{"formula": "LiMgAlO3", "sg": "P3112", "xc": "r²SCAN", "G [GPa]": 133, "Young's modulus (Y) [GPa]": 316}